Computed values

crystal & space group & theory & remark & result \\
\hline
orthorhombic Ti$_2$Co$_2$Sn & #65 & r2SCAN & - & mean spins by Hirshfeld partitioning (Co) 0.88 μB \\
cubic La$_{12}$Co$_6$Ge & #204 & r2SCAN & - & mean spins by Hirshfeld partitioning (Co) 0.80 μB \\
cubic Nb$_6$MnSn & #200 & r2SCAN & - & mean spins by Hirshfeld partitioning (Mn) 3.27 μB \\
Ti4Co2Ni3 & C2/m & r2SCAN & - & mean spins by Hirshfeld partitioning (Co) 1.24 μB \\
monoclinic Ba$_3$CoC$_4$ & #12 & r2SCAN & - & mean spins by Hirshfeld partitioning (Co) 0.86 μB \\
tetragonal ScTi$_2$V & #123 & r2SCAN & - & mean spins by Hirshfeld partitioning (V) 1.73 μB \\
tetragonal ZrTiFe$_2$ & #123 & r2SCAN & - & mean spins by Hirshfeld partitioning (Fe) 1.78 μB \\
Sc2Co2Ga3 & C2/m & r2SCAN & The state that began with all its spins parallel has lost its moments, and lies 4.8 meV per spin above this order in r2SCAN, which is far less than parallel spins do in the model. So its spins don't follow the model, and none of these values can be relied on & mean spins by Hirshfeld partitioning (Co) 0.49 μB \\